DFT results

Task: estimate the DFT (r2SCAN) result for Ta-doped cubic SrTiO₃ (Pm-3m) with 6.25% of the Ti sites substituted (1.0×10²¹ cm⁻³) (periodic neutral impurities, r2SCAN lattice of the undoped host) (remark: not checked against measurements; forms that distort the whole host were lower).
Answer: change from spin-orbit coupling in the Fermi level's depth in the band (undoped host with as many electrons in rigid bands) 0.010 eV

Q: What does DFT (r2SCAN) give for GaAlAs2 (P-4m2) with Mg on 6.25% of the Ga sites (6.8×10²⁰ cm⁻³) (ordered alloy, periodic array of neutral dopants, at the undoped r2SCAN lattice) (remark: not checked against measurements)?
A: The change from spin-orbit coupling in the Fermi level's depth in the band (undoped host with as many holes in rigid bands) is 0.087 eV.